Computed values

compound & method & remark & result \\
\hline
reaction Hf(NH3)CpCl* → Hf(NH2)CpCl* + H* on Hf/N-terminated HfN(100) & r2SCAN+rVV10//rev-vdW-DF2 & the same calculation in rev-vdW-DF2 missed its lab check; the barrier may be too low, as DFT didn't follow the whole path & E$_{a}$ from the adsorbed reactant 0.67 eV \\
H-transfer step from adsorbed CH$_{3}$CH$_{2}$CHC to the Ir(100) surface, CH$_{3}$CH$_{2}$CHC* → CH$_{3}$CHCHC* + H* & r2SCAN+rVV10//rev-vdW-DF2 & not checked against measurements & ΔE$_{rxn}$ (species adsorbed separately) -0.50 eV \\